Calculated properties

compound; space group; theory; frequency of the lowest Γ-point optical mode (negative values denote imaginary frequencies) [cm⁻¹]; e-ph coupling constant; electron mean free path λ (300 K) [nm]
YCu4Ag; F-43m; DFT (PBEsol); 111.0; 0.286; 7.459